According to r²SCAN, O_i diffusion in TaB2 (tantalum diboride) (P6/mmm, hexagonal) (remark: not checked against measurements; the real crystal is probably full of vacancies, unlike this ideal one; a lower path may have been missed) has an Em in the (001) plane (w/o ZPE) of 0.91 eV and a migration energy Em within the (001) plane including zero-point energy of 0.87 eV. At the r²SCAN level, Cl_i diffusion in Nb2N (niobium subnitride) (P-31m, trigonal) (resting state: Cl_N + kicked-out N) (remark: not checked against measurements; the lowest interstitial has a host atom off its site, which may take a high barrier to reach; in the undisturbed crystal it would dissolve less, bind to vacancies more strongly and perhaps move faster; the small cell strains the saddle, raising its energy; reaching this path from the most stable site may cost more) shows an Em in the (001) plane (w/o ZPE) of 0.97 eV and a migration energy Em within the (001) plane including zero-point energy of 0.96 eV. According to r²SCAN, S_i diffusion in Al3 Ni2 (P-3m1, trigonal) (resting state: S_Ni + kicked-out Ni) (remark: not checked against measurements; the lowest interstitial has a host atom off its site, which may take a high barrier to reach; in the undisturbed crystal it would dissolve less, bind to vacancies more strongly and perhaps move faster; reaching this path from the most stable site may cost more) has an Em in the (001) plane (w/o ZPE) of 0.81 eV and a migration energy Em within the (001) plane including zero-point energy of 0.79 eV. At the r2SCAN+rVV10 on rescaled r2SCAN geometries level, O_i diffusion in NbSi2 (niobium disilicide) (P6_222, hexagonal) (remark: not checked against measurements; reaching this path from the most stable site may cost more) shows an Em in the (001) plane (w/o ZPE) of 0.55 eV and an Em in the (001) plane (incl. r2SCAN ZPE) of 0.53 eV.